DFT results

Calculations on a Zn atom (bonded to 4 O; 3.05 Å from the defect) at interstitial H (charge +1; as a hydroxyl; nearest metals Ga at 2.4 Å, In at 2.6 Å, Ga at 2.8 Å, Ga at 2.9 Å and Zn at 3.0 Å) in amorphous InGaZnO4 with r2SCAN (remark: not checked against measurements; a learned potential made the glass; includes a lasting rearrangement of the glass; without the cell's charged background, about 0.2 eV higher per unit of positive charge; with the core hole its sign may differ) yield a Zn 1s binding energy shift in the initial-state approximation, relative to the Zn mean in the pristine film of -0.45 eV and a Zn 1s binding energy shift without final-state effects, relative to the same atom in the absence of the defect of 0.07 eV.
Calculations on zinc blende Al0.67Sc0.33N with P on 8.33% of the anion sites (cell and ions relaxed to zero stress, single Al32Sc16P4N44 SQS cell) with r2SCAN+rVV10 yield an effective CN of P of 4.0 and an average length of bonds to P of 2.316 angstrom.
Calculations on the reaction F* + RuO4 → RuO4F* (bound by one of its O in the place of that F) on non-crystalline Al2O3 with an areal fluorine density of 7.2 atoms nm⁻² (surface cell area 1.11 nm²) with r2SCAN+rVV10 (remark: this method missed its lab check on barriers; one patch of a glass that a learned potential made; the slab has a lower form) yield an activation barrier from the adsorbed state of 1.01 eV and an apparent activation energy relative to the separated reactants of 0.07 eV.
With harmonic transition-state theory on optB88-vdW//rev-vdW-DF2, we obtain for the reaction SiBrI2* → SiBrI* + I* on Si-terminated C54-TiSi2(111) (remark: the same calculation in rev-vdW-DF2 missed its lab check on barriers) a log10 of the forward rate constant in s⁻¹ at 200 °C of 11.6, a log10 of the forward rate constant in s⁻¹ at 300 °C of 11.7, a log10 of the forward rate constant in s⁻¹ at 400 °C of 11.8 and a log10 k_b (s⁻¹ per site, unit coverages) at 300 °C of 10.2.
With one-shot HSE06 on r2SCAN+rVV10 orbitals and geometries, we obtain for an unsupported (112) nanosheet comprising 8 cationic layers of t-Hf0.5Zr0.5O2 (P42/nmc) (Miller indices referred to a 3.6 × 3.6 × 5.2 Å cell, alternating Hf and Zr planes, 1 HF adsorbed per 37 Å² cell on each surface) (remark: not checked against measurements; it may have no barrier to the lower form; sensitive to the arrangement of H; only metastable; the k-mesh can miss a band edge) an E_vac − E_CBM(bulk) at the surface with the higher vacuum level of 3.40 eV and an electron affinity (EA) based on the bulk conduction band edge, on the side where the vacuum level is lower of 3.30 eV.
With DD-r2SCAN, we obtain for a vacancy of Ga in β-Ga2O3 in C2/m (on the Ga site with 4 O neighbours at a mean 1.84 Å, net spin 2 μB at charge -1 and 1 μB at charge -2, in a metastable form at charge -2) (remark: one charge is never the lowest (negative U)) a total mass-weighted distortion ΔQ (-1/-2) of 2.54 amu^½ Å and a largest shift in atomic position between the relaxed -1 and -2 charge states of 0.20 angstrom.
With a collision-limit estimate on r2SCAN-D4//PBE0-D3(BJ), we obtain for the gas-phase reaction SeCl(OH) → SeCl + OH (remark: not checked against measurements) a log₁₀ of the upper-bound high-pressure-limit rate coefficient in s⁻¹ at 200 °C of -12.5, a log₁₀ of the upper-bound high-pressure-limit rate coefficient in s⁻¹ at 300 °C of -7.4 and a log₁₀ of the upper-bound high-pressure-limit rate coefficient in s⁻¹ at 400 °C of -3.8.
Calculations on gaseous BCl(NEtMe) (name: chloro(ethylmethylamido)boron) with ωB97M-V//ωB97X-D3(BJ) yield a change in cation energy upon geometry optimization from the neutral structure of -1.55 eV and an energy change of the anion on relaxation from the neutral geometry of -0.44 eV.
Calculations on a free-standing (111) nanofilm (thickness 1.13 nm) of Pt in Fm-3m, #225 (5 ML thick) with RPBE on rescaled PBEsol geometries yield a g(E_F), electronic density of states per atom at the Fermi level of 2.87 states/(eV atom).
With a collision-limit estimate on PBE0-D3(BJ), we obtain for the gas-phase reaction GaH2(OiPr) → GaH(OiPr) + H (remark: not checked against measurements) a log₁₀ of the upper-bound high-pressure-limit rate coefficient in s⁻¹ at 200 °C of -18.5, a log₁₀ of the upper-bound high-pressure-limit rate coefficient in s⁻¹ at 300 °C of -12.3 and a log₁₀ of the upper-bound high-pressure-limit rate coefficient in s⁻¹ at 400 °C of -8.0.
With r2SCAN+rVV10 on rescaled rev-vdW-DF2 geometries, we obtain for substitutional Ru at the Mo site 1.5 Å below the Si-terminated Mo3Si(110) surface (remark: the same calculation in rev-vdW-DF2 missed its lab check on pure metals) an E_f(Ru_Mo) with respect to solid Ru and Mo of 0.33 eV and an E_segr from a like site at 4.1 Å depth to this site (negative if exothermic) of -0.15 eV.
Calculations on [WO2(H3SiO4)2(H2O)2] in aqueous solution (distorted octahedral, singlet, ligand bound by 2 O, protonated at O ×6; ligand, in any protonation state: silicate) with ωB97M-V/SMD//B3LYP-D4 with no outer waters yield a W-O(ligand) bond order (Wiberg) of 0.70, a tungsten–oxo Wiberg bond order (WBO) of 1.67 and a Wiberg bond index for W–O(aqua) of 0.21.